{"compound": "TaVSi2As2", "space_group": "P4mm", "method": "PET-OMAD-S (machine-learned potential)", "remark": "without LO-TO splitting", "highest phonon wavenumber at q = 0 (without LO–TO splitting) [1/cm]": 449}